| crystal | space group | system | method | remark | result | lab value |
|---|---|---|---|---|---|---|
| Ba2AgO2F | R-3m | - | r²SCAN | - | cell volume per atom 23 Å^3/atom | - |
| wurtz-stannite Cu2ZnSiS4 | - | I dopant on a S site (site 1 of 3), with 3.12% iodine | HSE06 | - | a 7.369 Å; lattice constant b 6.555 Å; unit cell dimension c 6.182 Å; avg. dopant–NN distance (4 neighbors) 2.686 Å; ΔV_atom/V_atom 1.854 % | - |
| cubic PbNbF6 | Fm-3m | (110)-oriented surface, 9.4 Å thick | r2SCAN+SOC | doubtful: this method may have relaxed the cell to another structure than the given one | WF 4.0 eV | - |
| tetragonal MoAl | P4/nmm | - | r²SCAN | - | cell volume per atom 15 Å^3/atom | - |
| tetragonal Ir3Ge | I4/mcm | (101)-oriented surface, 6.6 Å thick | r²SCAN | - | average nearest-neighbor distance 2.491 Å; extent of the slab's atomic coordinates along the surface normal 4.901 Å; separation of the closest pair of atoms 2.460 Å | - |
| cubic VWMoRu | F-43m | (110)-oriented surface, 10.8 Å thick | MS1 | doubtful: it includes the strain energy of another functional's geometry | surface energy per unit area 3.0 J/m^2 | - |
| monoclinic PdNb2TeSe5 | Cm | - | PET-OMat-S (machine-learned potential) | doubtful: it includes the strain energy of another functional's geometry | ΔH_mix relative to PdNb2Se6 (C2/m) and PdNb2Te6 (C2/m) -4.031 meV per atom | - |
| orthorhombic Y3AlN | Cmcm | (110)-oriented surface, 10.2 Å thick | PBEsol | - | density of states within about 0.4 eV of the Fermi energy 0.827 states/eV per atom | - |
| monoclinic RbAuBr4 | P21/c | (001)-oriented surface, 17.5 Å thick | mBEEF | doubtful: it includes the strain energy of another functional's geometry | surface energy per unit area 0.1 J/m^2 | - |
| tetragonal Mg4AgGa5 | P4/mmm | (110)-oriented surface, 8.4 Å thick | PBEsol | - | surface energy per unit area 0.8 J/m^2 | - |
| rhombohedral Ti2WTa2C5 | R-3m | - | r²SCAN | - | density of states within about 0.4 eV of the Fermi energy 0.310 states/eV per atom | - |
| Ru2PtNiAl4 | P4/mmm | - | PET-OMat-S (machine-learned potential) | - | VRH shear modulus G 94.10 GPa; isotropic Young's modulus in the Voigt–Reuss–Hill (VRH) scheme 240.6 GPa; elastic tensor component C11 274.8 GPa; elastic tensor component C12 144.7 GPa; elastic tensor component C13 116.7 GPa; elastic tensor component C33 323.5 GPa | - |
| orthorhombic MgScGa | Pnma | - | PET-OMAD-S (machine-learned potential) | - | compression modulus 62 GPa | - |
| orthorhombic Ta4Ga2C | Pbam | - | MACE-MPA-0 (machine-learned potential) | - | lowest Γ-point phonon frequency excluding acoustic modes (imaginary reported as negative) 61.93 1/cm | - |
| trigonal BaMnP2S8 | P-3 | - | HSEsol | - | calculated Eg 0.6 eV | - |
| tetragonal Nb4Pd5 | I4/mmm | neutral Pd-on-Nb antisite, periodic cell with 27 atoms | r²SCAN | - | density of states within about 0.4 eV of the Fermi energy 0.777 states/eV per atom | - |
| cubic ScNi4Cu | F-43m | neutral Cu vacancy, pure-element reservoirs, 24-atom supercell | optB88-vdW | doubtful: it includes the strain energy of another functional's geometry | E_f 1.3 eV | - |
| Hf2WIrO8 | Cmm2 | neutral Hf vacancy (site 1 of 2), 24-atom cell, from the pure elements | HSE06 | doubtful: it includes the strain energy of another functional's geometry | E_f 10.0 eV | - |
| trigonal Ti3TaIn2C2 | P3m1 | - | HSE06 | - | density of states within about 0.2 eV of the Fermi energy 0.257 states/eV per atom | - |
| cubic PdHg | P213 | - | SevenNet-l3i5 (machine-learned potential) | - | formation energy per atom -0.1 eV per atom | PdHg (P4/mmm): formation enthalpy -11.3 kcal/mol |
| CaMg5P4 | P-3m1 | - | BEEF-vdW | - | lowest Γ-point phonon frequency excluding acoustic modes (imaginary reported as negative) 77.15 1/cm | - |
| WMo | P4/nmm | (100) surface, 11.1 Å film | PBEsol | - | surface energy per unit area 3.3 J/m^2 | - |
| cubic BaZrO3 | - | Rh dopant on a Zr site, 1/7 substitution | GAM | - | substitution energy 8.2 eV | - |
| ZrTi4Mn | C2/m | Ta substituting for Zr, 25% Ta | MVS | - | density of states within about 0.4 eV of the Fermi energy 0.841 states/eV per atom | - |